Calculated properties

Crystal, System, Method, Remark, "per-molecule reaction energy ΔE_r (from the uncoated surface and gaseous reactant, ΔE_r < 0 favorable) [eV]"
OH-terminated α-quartz SiO2(0001) with 9.7 geminal OH groups per nm², "ordered monolayer of the silanetriol C2H8O3Si (O-H* + R-Si(OH)3 → O-Si(OH)2R* + H2O, R = ethyl), 4.87 molecules per square nanometre, with 1 in the computational cell", optB88-vdW on rev-vdW-DF2 geometries, not checked against measurements; the silanes aren't cross-linked, -0.72